DFT results

β-Ga2O3, N–Si defect pair (N_{O}–Si_{Ga}), charge 0, on the O site with 4 Ga at 1.87 to 2.07 Å and the Ga site with 4 O at 1.84 to 1.87 Å, atom: O with 1 Si at 1.67 Å and 2 Ga at 2.04 Å, 1.7 Å from the defect by PBEsol ΔSCF on r2SCAN geometries (remark: such values missed their lab check) => core-level O 1s binding-energy shift (relative to the same site in the perfect crystal) 0.51 eV, core-level O 1s binding-energy shift (relative to the mean over O's sites in the perfect crystal) 0.29 eV
InGaZnO4 (No. 10), Mg–F defect pair (Mg_{Zn}–F_{i}), Ga and Zn ordered in rows, charge -1, atom: O with 2 Ga at 1.81 to 2.02 Å, 1 Mg at 2.06 Å, 1 Zn at 2.09 Å and 1 F at 2.37 Å, 2.1 Å from the defect by PBEsol ΔSCF on r2SCAN geometries (remark: such values missed their lab check) => core-level O 1s binding-energy shift (relative to the same site in the perfect crystal) -0.78 eV, core-level O 1s binding-energy shift (relative to the mean over O's sites in the perfect crystal) -0.69 eV
(000-1) face of SiC (4H polytype) in which every outermost carbon atom carries one hydrogen atom, O atom (in OH; bonded to H, and to C of the surface) of reacted atomic O (turned into OH (with H from the slab, on C)), surface coverage 1.02 nm⁻² by PBEsol ΔSCF on r2SCAN+rVV10 geometries (remark: not checked against measurements; other products may be lower) => core-level O 1s binding-energy shift (relative to O bonded to 2 H in gaseous H2O) -3.81 eV
indium gallium oxide (amorphous, 1 In per 1 Ga), O atom (neighbours Ga at 1.89 Å (which has 4 O), Ga at 2.09 Å (5 O), In at 2.16 Å (6 O), In at 2.21 Å (5 O)), defect-free, melt-quenched sample 3 by LAK ΔSCF on r2SCAN geometries (remark: not checked against measurements; a learned potential made the glass) => core-level O 1s binding-energy shift (relative to its element's mean in the defect-free film) 0.41 eV
hydroxyl-covered wurtzite-type ZnO(0001) bearing 5.6 bridge-bonded OH groups per square nanometer, O atom (in C2F3O2; bonded to C, and to Zn of the surface; one of 2 alike) of the adsorbed product of the step OH* + CF3COOH → O2CCF3* + H2O, surface coverage 0.92 nm⁻² by PBEsol ΔSCF on r2SCAN+rVV10 geometries (remark: not checked against measurements; the slab has an unscreened polarization field; the product may have lower forms) => core-level O 1s binding-energy shift (relative to O bonded to C in gaseous CF3COOH) -3.80 eV
amorphous Al2O3 on amorphous InGa3Zn2O8, O atom (bonded to 1 Ga at 1.88 Å, 2 Zn at 1.98 to 2.07 Å and 1 In at 2.23 Å; 6.5 Å into the amorphous InGa3Zn2O8 from the interface) in a stack by HSE06 ΔSCF (remark: atoms' shifts narrowly missed their lab check; one small model of the interface) => core-level O 1s binding-energy shift (relative to the mean line inside the amorphous InGa3Zn2O8) 0.63 eV
hydroxylated monoclinic HfO2(-111), with 2.3 terminal OH and 2.3 bridging OH per nm², O atom (bonded to Ru; one of 2 alike) of intact adsorbed RuO4, coverage 0.76 per nm² by PBEsol ΔSCF on r2SCAN+rVV10 geometries (remark: not checked against measurements; less sure, as electrons probably drifted into a level that the hole pulls down) => core-level O 1s binding-energy shift (relative to O bonded to Ru in gaseous RuO4) -3.19 eV
amorphous In-Ga-Zn oxide (In:Ga:Zn = 1:3:6), O atom (of a hydroxyl; neighbours Ga at 1.91 Å (which has 5 O), In at 2.23 Å (6 O), Zn at 2.24 Å (6 O); H at 0.994 Å; 0.99 Å from the defect) at interstitial H (charge +1; as a hydroxyl; nearest metals Ga at 2.3 Å, Zn at 2.5 Å, In at 2.6 Å, In at 2.9 Å and Ga at 2.9 Å) by r2SCAN ΔSCF (remark: a learned potential made the glass; without the cell's charged background, about 0.2 eV higher per unit of positive charge) => core-level O 1s binding-energy shift (relative to its element's mean in the defect-free film) 1.09 eV
amorphous In-Ga-Zn oxide (In:Ga:Zn = 10:1:1), O atom (neighbours Ga at 1.89 Å (which has 5 O), In at 2.16 Å (6 O), In at 2.26 Å (6 O), In at 2.33 Å (6 O)), defect-free, quenched sample 3 by r2SCAN ΔSCF (remark: not checked against measurements; a learned potential made the glass) => core-level O 1s binding-energy shift (relative to its element's mean in the defect-free film) 0.09 eV
amorphous In-Ga-Zn oxide (In:Ga:Zn = 4:1:1), O atom (neighbours In at 2.14 Å (which has 5 O), In at 2.18 Å (5 O), In at 2.22 Å (4 O), In at 2.23 Å (5 O); 2.48 Å from the defect) at an O vacancy (charge 0; the missing O was bonded to 3 In; nearest metals In at 1.5 Å, In at 1.9 Å, In at 2.9 Å, In at 3.5 Å and In at 3.7 Å) by LAK ΔSCF on r2SCAN geometries (remark: not checked against measurements; a learned potential made the glass; the structure isn't a minimum in HSE06) => core-level O 1s binding-energy shift (relative to its element's mean in the defect-free film) 0.08 eV
dried amorphous SiO2, with strained, exposed Si and 1.4 free OH per nm², O atom (bonded to C and Si, and to Si of the surface) of intact adsorbed SiMe3(OMe), coverage 0.69 per nm² by HSE06 ΔSCF on r2SCAN+rVV10 geometries (remark: not checked against measurements; one small patch, and a learned potential made the glass; the surface is metastable, as it has a lower form) => core-level O 1s binding-energy shift (relative to O bonded to C and Si in gaseous SiMe3(OMe)) 2.50 eV
amorphous HfO2 on amorphous SiO2 (model 2), O atom (bonded to 2 Si at 1.65 to 1.68 Å and 1 Hf at 2.25 Å; 0.6 Å into the amorphous SiO2 from the interface) in a stack by PBEsol ΔSCF on HSE06 geometries (remark: atoms' shifts narrowly missed their lab check; one small model of the interface; includes this model's interface dipole) => core-level O 1s binding-energy shift (relative to the mean line inside the amorphous HfO2) 2.26 eV, initial-state part of the O 1s shift (relative to the mean line inside the amorphous HfO2) 1.14 eV, final-state (screening) part of the O 1s shift (relative to the mean line inside the amorphous HfO2) 1.12 eV
bare anatase-phase TiO2 (101) substrate, O atom (in Cl3MoO; bonded to Mo, and to Ti of the surface) of reacted MoOCl4 (split into Cl3MoO (on O and Ti) and Cl (on Ti)), surface coverage 0.86 nm⁻² by r2SCAN ΔSCF on r2SCAN+rVV10 geometries (remark: not checked against measurements; other products may be lower) => core-level O 1s binding-energy shift (relative to O bonded to Mo in gaseous MoOCl4) -1.93 eV, initial-state part of the O 1s shift (relative to O bonded to Mo in gaseous MoOCl4) -0.58 eV, final-state (screening) part of the O 1s shift (relative to O bonded to Mo in gaseous MoOCl4) -1.35 eV
alpha-Al2O3 (No. 167), Ga–H defect pair (Ga_{Al}–H_{i}), charge -1, atom: O with 3 Al at 1.83 to 1.94 Å and 1 Ga at 1.95 Å, 2.0 Å from the defect by r2SCAN ΔSCF (remark: such values missed their lab check) => core-level O 1s binding-energy shift (relative to the perfect crystal) -0.80 eV, initial-state part of the O 1s shift (relative to the perfect crystal) -0.58 eV, final-state (screening) part of the O 1s shift (relative to the perfect crystal) -0.22 eV
pair of W(110) electrodes separated by amorphous HfO2, O atom (bonded to 2 Hf at 2.03 to 2.16 Å and 2 W at 2.17 Å; 1.6 Å into the amorphous HfO2 from the electrode's outer plane) in a stack by PBEsol ΔSCF on r2SCAN geometries (remark: atoms' shifts narrowly missed their lab check; one small model of the interface; the stack has a lower, rebuilt form; the shift's zero is unsure by a few tenths of an eV) => core-level O 1s binding-energy shift (relative to the mean line 3 to 5.5 Å from the metal in the amorphous HfO2) 0.28 eV, initial-state part of the O 1s shift (relative to the mean line 3 to 5.5 Å from the metal in the amorphous HfO2) 0.79 eV, final-state (screening) part of the O 1s shift (relative to the mean line 3 to 5.5 Å from the metal in the amorphous HfO2) -0.51 eV
Si(100)-(2×1), with one OH and one H on each dimer, and every OH on the same side of the row, O atom (in C5H2F6O2; bonded to C, and to Si of the surface; accepting an H bond from O) of reacted hexafluoroacetylacetone (enol) (inserted into a surface Si-Si bond), coverage 0.85 per nm² by HSE06 ΔSCF on r2SCAN+rVV10 geometries (remark: not checked against measurements; other products may be lower) => core-level O 1s binding-energy shift (relative to O bonded to C in gaseous Hhfac) -2.15 eV
Al2O3-covered Al0.25Ga0.75N(0001), O atom (bonded to 4 Al at 1.85 to 1.97 Å; 2.2 Å from the defect's centre; 2.6 Å into the amorphous Al2O3 from the interface at the Ga face (0001) of Al0.25Ga0.75N) at an O vacancy (charge 0; 0.8 Å into the amorphous Al2O3 from the interface at the Ga face (0001) of Al0.25Ga0.75N) in a stack by HSE06 ΔSCF (remark: atoms' shifts narrowly missed their lab check; one small model of the interface; the glass has partly ordered) => core-level O 1s binding-energy shift (relative to the same atom without the defect) 0.31 eV
indium zinc oxide (amorphous, 1 In per 5 Zn), O atom (neighbours Zn at 1.86 Å (which has 3 O), Zn at 1.89 Å (3 O), Zn at 1.94 Å (5 O); 2.99 Å from the defect) at interstitial H (charge -1; as H on metal; nearest metals Zn at 1.6 Å, Zn at 1.9 Å, Zn at 2.4 Å, Zn at 2.4 Å and Zn at 2.9 Å) by HSE06 ΔSCF on r2SCAN geometries (remark: not checked against measurements; a learned potential made the glass; usually not the lowest form at this charge; without the cell's charged background, about 0.2 eV higher per unit of positive charge) => core-level O 1s binding-energy shift (relative to its element's mean in the defect-free film) -0.42 eV
SiO2 on (001)-oriented Si, O atom (bonded to 2 Si at 1.60 to 1.62 Å with an angle of 143°; 3.8 Å from the defect's centre; 0.1 Å into the Si from the interface) at N on Si's site with added H (charge 0; 3.5 Å into the Si from the interface) in a stack by r2SCAN ΔSCF on HSE06 geometries (remark: atoms' shifts narrowly missed their lab check; one small model of the interface; includes this model's interface dipole) => core-level O 1s binding-energy shift (relative to the mean line inside the amorphous SiO2 without the defect) -1.04 eV
Mo(110) with one threefold-site O atom per two top-layer Mo atoms (2×1 periodicity), O atom (bonded to C, and to 2 Mo of the surface) of intact adsorbed CoCp(CO)2, surface coverage 0.89 nm⁻² by r2SCAN ΔSCF on r2SCAN+rVV10 geometries (remark: not checked against measurements) => core-level O 1s binding-energy shift (relative to O bonded to C in gaseous CoCp(CO)2, after adding the adsorbate-free surface's work function) -2.46 eV, initial-state part of the O 1s shift (relative to O bonded to C in gaseous CoCp(CO)2, after adding the adsorbate-free surface's work function) 0.67 eV, final-state (screening) part of the O 1s shift (relative to O bonded to C in gaseous CoCp(CO)2, after adding the adsorbate-free surface's work function) -3.13 eV
HfO2 (amorphous) on MoS2 (monolayer), O atom (bonded to 3 Hf at 2.03 to 2.10 Å; 6.3 Å into the amorphous HfO2 from the interface) in a stack by r2SCAN ΔSCF on HSE06+D3(BJ) geometries (remark: atoms' shifts narrowly missed their lab check; one small model of the interface) => core-level O 1s binding-energy shift (relative to the mean line inside the amorphous HfO2) -0.01 eV
non-crystalline ZrO2 layer over a non-crystalline Al2O3 underlayer, O atom (bonded to 1 Al at 1.82 Å and 2 Zr at 2.05 to 2.18 Å; 1.7 Å from the defect's centre; 1.3 Å into the amorphous ZrO2 from the interface) at an O vacancy (charge +1; spin moment 1 μB; 1.7 Å into the amorphous ZrO2 from the interface) in a stack by r2SCAN ΔSCF on HSE06 geometries (remark: atoms' shifts narrowly missed their lab check; one small model of the interface; the mean of any spin-split line; includes a wider rearrangement of the stack; the carrier is trapped on other atoms nearby) => core-level O 1s binding-energy shift (relative to the mean line inside the amorphous ZrO2 without the defect) 0.35 eV
amorphous oxide with a metal composition of In:Ga:Zn = 5:1:6, O atom (neighbours Zn at 1.92 Å (which has 4 O), In at 2.15 Å (5 O), In at 2.25 Å (6 O), In at 2.33 Å (6 O)), defect-free, melt-quenched sample 4 by r2SCAN ΔSCF (remark: not checked against measurements; a learned potential made the glass) => core-level O 1s binding-energy shift (relative to its element's mean in the defect-free film) 0.10 eV
Al2O3-covered GaN(0001), O atom (bonded to 1 H at 0.97 Å and 2 Al at 1.85 to 2.05 Å; bonded to the added H; 3.9 Å into the amorphous Al2O3 from the interface at the N face (000-1) of GaN) at interstitial H (charge +1; 3.5 Å into the amorphous Al2O3 from the interface at the N face (000-1) of GaN) in a stack by PBEsol ΔSCF on HSE06 geometries (remark: atoms' shifts narrowly missed their lab check; one small model of the interface; the glass has partly ordered; includes a wider rearrangement of the stack) => core-level O 1s binding-energy shift (relative to the same atom without the defect) 1.60 eV, initial-state part of the O 1s shift (relative to the same atom without the defect) 1.09 eV, final-state (screening) part of the O 1s shift (relative to the same atom without the defect) 0.51 eV
clean NiSi(010) (Pnma setting, b the shortest axis), O atom (bonded to C; O-C 1.14 Å; one of 2 alike) of intact adsorbed Co(CO)3(NO), surface coverage 0.89 nm⁻² by r2SCAN ΔSCF on r2SCAN+rVV10 geometries (remark: not checked against measurements; the thin slab distorts; the surface is metastable, as it has a lower form; partly dissociated, with a bond stretched by over 18%; a bond of the surface opens) => core-level O 1s binding-energy shift (relative to O bonded to C in gaseous Co(CO)3(NO), after adding the adsorbate-free surface's work function) -2.64 eV, initial-state part of the O 1s shift (relative to O bonded to C in gaseous Co(CO)3(NO), after adding the adsorbate-free surface's work function) -0.25 eV, final-state (screening) part of the O 1s shift (relative to O bonded to C in gaseous Co(CO)3(NO), after adding the adsorbate-free surface's work function) -2.39 eV
bare CoSi2(111), ending in a Si-Co-Si trilayer, O atom (bonded to O, and to Si of the surface; one of 2 alike) of intact adsorbed O2, coverage 0.91 per nm² by r2SCAN ΔSCF on r2SCAN+rVV10 geometries (remark: not checked against measurements; at best metastable, as a reacted form is lower; a bond of the surface opens) => core-level O 1s binding-energy shift (relative to O bonded to 2 H in gaseous H2O, after adding the adsorbate-free surface's work function) -3.83 eV, initial-state part of the O 1s shift (relative to O bonded to 2 H in gaseous H2O, after adding the adsorbate-free surface's work function) 1.76 eV, final-state (screening) part of the O 1s shift (relative to O bonded to 2 H in gaseous H2O, after adding the adsorbate-free surface's work function) -5.59 eV
non-crystalline HfO2 layer over a non-crystalline In3GaZn2O8 underlayer, O atom (bonded to 1 Ga at 1.90 Å, 1 In at 2.13 Å and 1 Hf at 2.17 Å; 3.6 Å from the defect's centre; 1.9 Å into the amorphous In3GaZn2O8 from the interface) at N on O's site with added H (charge +2; 1.6 Å into the amorphous In3GaZn2O8 from the interface) in a stack by PBEsol ΔSCF on HSE06 geometries (remark: atoms' shifts narrowly missed their lab check; one small model of the interface; includes a wider rearrangement of the stack; a lower structure may be missing) => core-level O 1s binding-energy shift (relative to the same atom without the defect) 0.03 eV, initial-state part of the O 1s shift (relative to the same atom without the defect) -0.02 eV, final-state (screening) part of the O 1s shift (relative to the same atom without the defect) 0.05 eV
bare C54-phase TiSi2(001), O atom (bonded to C, and to Si and Ti of the surface) of intact adsorbed CF3COOH, surface coverage 0.64 nm⁻² by RPBE ΔSCF on r2SCAN+rVV10 geometries (remark: not checked against measurements; the thin slab distorts; the surface is metastable, as it has a lower form) => core-level O 1s binding-energy shift (relative to O bonded to C in gaseous CF3COOH, after adding the adsorbate-free surface's work function) -3.39 eV
monoclinic HfO2(010) sandwiched between TiN(001) electrodes, O atom (bonded to 3 Hf at 2.02 to 2.09 Å; 2.5 Å from the defect's centre; 4.3 Å into the monoclinic HfO2(010) from the electrode's outer plane) at interstitial O (2.1 Å into the monoclinic HfO2(010) from the electrode's outer plane) in a stack by r2SCAN ΔSCF (remark: atoms' shifts narrowly missed their lab check; one small model of the interface; the stack has a lower, rebuilt form; includes a wider rearrangement of the stack; atoms move off their sites; the shift's zero is unsure by a few tenths of an eV) => core-level O 1s binding-energy shift (relative to the mean line 3 to 5.5 Å from the metal in the monoclinic HfO2(010) without the defect) -0.42 eV
indium gallium oxide (amorphous, 3 In per 1 Ga), O atom (neighbours Ga at 1.82 Å (which has 4 O), In at 2.10 Å (6 O), In at 2.21 Å (6 O); 2.4 Å from the defect) at interstitial H (charge -1; as H on metal; nearest metals In at 1.8 Å, In at 2.0 Å, Ga at 2.4 Å, In at 2.9 Å and In at 3.5 Å) by r2SCAN ΔSCF (remark: not checked against measurements; a learned potential made the glass; usually not the lowest form at this charge; includes a lasting rearrangement of the glass; without the cell's charged background, about 0.2 eV higher per unit of positive charge) => core-level O 1s binding-energy shift (relative to its element's mean in the defect-free film) -0.02 eV
cassiterite (SnO2), oxygen–tin divacancy (V_{O}–V_{Sn}), charge -2, atom: O with 2 Sn at 1.92 to 1.94 Å, 2.2 Å from the defect by HSE06 ΔSCF on r2SCAN geometries (remark: such values missed their lab check) => core-level O 1s binding-energy shift (relative to the perfect crystal) -2.44 eV
pristine Pt(111), O atom (in ClMoO2; bonded to Mo, and to Pt of the surface) of the adsorbed product of the step MoO2Cl2 → MoO2Cl* + Cl*, surface coverage 0.94 nm⁻² by RPBE ΔSCF on r2SCAN+rVV10 geometries (remark: not checked against measurements; the program warned about the relaxation's electronic state; the product may have lower forms) => core-level O 1s binding-energy shift (relative to O bonded to Mo in gaseous MoO2Cl2, after adding the adsorbate-free surface's work function) -2.88 eV